Formula & Space group & System & Theory & Energy relative to the unstrained cell [meV/atom] & Mean in-plane stress, positive in tension [GPa] \\
\hline
wurtzite SiGe & P63mc & +2.4% biaxial strain in the (10-10) plane & PW91 & 13.36 & 3.918 \\